## gamma-GaSe (space group R3m), Ru_Ga center (site 2 of 2), 1 in 14
LDA results
remark: doubtful: it includes the strain energy of another functional's geometry
ΔE_sub: 3.10 eV

## Au8Cr (space group I4/mmm), Pt_Au center (next to 10 Au and 2 Cr), 1 in 24
MS-PBEl results
remark: doubtful
M_tot per cell: 13.54 Bohr magnetons

## InBP2 (space group P3m1)
TASK results
near-Fermi-level density of states (DOS, window half-width ≈ 0.4 eV): 0.062 states/eV per atom

## CsCl-type NpAs (space group Pm-3m)
HSE results
total magnetic moment per atom: 1.98 μB/atom

## infinite-layer CuCaO2, Cd_Cu center, 1 in 8
PET-OMAD-S (machine-learned potential) results
ΔE_sub: 0.46 eV

## HgZn3Se2Te2 (space group Amm2)
HSE results
calculated band gap Eg: 1.24 eV

## VHf2S4Te2 (space group C2/m), nanosheet, 1 layer
BEEF-vdW results
spin polarisation near the Fermi level: 81.61 %
max. atomic spin moment ms: 1.530 Bohr magnetons

## ZnAgGd2(110) surface (space group P4/mmm), 7.6 Å film
r²SCAN results
total magnetic moment per atom: 3.94 μB/atom